Computed values

According to TM, TlBiF6 [R-3] has a calculated band gap of 1.33 eV.
According to LDA, C6H6N4O2 [P-1] (-1.5% biaxial strain in the (001) plane) has a calculated smallest direct gap of 2.331 eV.
At the PET-OMat-S (machine-learned potential) level, TiMnPdCd [Pmmm] ((010) in-plane biaxial strain of +1.5%) (remark: doubtful: it relaxed to a cell whose proportions differ from the given one's by over 8%) shows a volume of 16.1 Å³ per atom.
At the vdW-DF-cx level, Mn5Pd [P-62m] (remark: doubtful: it includes the strain energy of another functional's geometry) shows an energy of formation of 0.05 eV per atom.
At the LDA level, PtPdSe3S [C2/m] (ordered P-1 structure with 46% unlike-atom pairs) (remark: doubtful: it includes the strain energy of another functional's geometry) shows an energy relative to the Cm order of -58.59 meV/atom.
According to HSE, Nb4Ir4Ga2BiSb [I-4] (shear strain of +6.75% between the [110] and [001] directions) has a calculated smallest direct gap of 0.980 eV, an energy relative to the unstrained cell of 23.66 meV/atom and a shear stress of 5.876 GPa.
At the SevenNet-l3i5 (machine-learned potential) level, HfNb3In2 [P1] (-1% biaxial strain in the (001) plane) shows a volume of 19.9 Å³ per atom.
According to GGA-PBEsol, Mo4AuGeC2 [P-6m2] has a volume of 13.4 Å³ per atom.
According to WC, Ca2RuZnO6 [I4/m] (remark: doubtful: it includes the strain energy of another functional's geometry) has an energy of formation of -1.90 eV per atom.
According to GGA-PBEsol, SrYNaSe3 [Cmcm] has an energy of formation of -1.63 eV per atom.
At the r²SCAN level, Au2SnSb2 [R-3m] ((0001) in-plane biaxial strain of +3%) shows a volume of 24.5 Å³ per atom.
At the GGA-PBEsol level, AlBiS [Cmc21] (-1% biaxial strain in the (001) plane) shows a volume of 26.4 Å³ per atom.